Simulation summary

## Ca<sub>2</sub>Cu<sub>3</sub>Si [Cm, no. 8], (010) face, terminated by Ca<sub>2</sub>Cu<sub>3</sub>Si over Ca<sub>2</sub>Cu<sub>3</sub>Si
r²SCAN results
work function: 3.2 eV

## antiperovskite Mn<sub>3</sub>IrN, (110) face, terminated by half a plane of Mn over MnIrN
r²SCAN results
work function: 3.8 eV

## Hf<sub>2</sub>PdSb<sub>3</sub> [P-4m2, no. 115], (101) face, terminated by Sb over Sb and Hf
r²SCAN results
work function: 4.7 eV

## Y5Mg24 [I-43m], (211) surface, ending in Mg over 2 Mg and 2 Mg
r²SCAN results
work function: 3.6 eV

## LaNi<sub>3</sub>Al<sub>9</sub> [R32, no. 155], (0001) face, terminated by La<sub>2</sub>Al<sub>3</sub> over 3 Al
r²SCAN results
work function: 3.1 eV

## Zr3Cu4Si6 [I4/mmm], (101) surface, ending in Si over Zr
r²SCAN results
work function: 4.5 eV

## Mg<sub>3</sub>Sn [P6<sub>3</sub>/mmc, no. 194], (10-10) face, terminated by MgSn over 2 Mg
r²SCAN results
work function: 4.0 eV

## NdGa<sub>2</sub> [P6/mmm, no. 191], (0001) face, terminated by 2 Ga over Nd
r²SCAN results
work function: 4.3 eV

## Ti2GeSi3 [C2221], (130) surface, ending in Ti2GeSi3 over Ti2GeSi3
r²SCAN results
work function: 4.1 eV

## HfVGe [I4/mmm], (101) surface, ending in Ge over V
r²SCAN results
work function: 4.9 eV

## LaMgZn [P-62m, no. 189], (0001) face, terminated by La<sub>3</sub>Zn over Mg<sub>3</sub>Zn<sub>2</sub>
r²SCAN results
work function: 3.0 eV

## tetragonal V<sub>2</sub>O(PO<sub>4</sub>), (101) face, terminated by half a plane of V over O
r²SCAN results
work function: 3.3 eV

## Sc<sub>2</sub>Ge<sub>3</sub> [Immm, no. 71], (010) face, terminated by Ge over Sc<sub>2</sub>Ge
r²SCAN results
work function: 4.5 eV

## Sc<sub>2</sub>TeSe [R3m, no. 160], (10-11) face, terminated by Se over Sc
r²SCAN results
work function: 4.1 eV

## MnIr4 [I4/m], (101) surface, ending in Mn over Ir
r²SCAN results
work function: 4.2 eV

## Co<sub>3</sub>Ga [Pmmn, no. 59], (010) face, terminated by CoGa over 2 Co
r²SCAN results
work function: 4.4 eV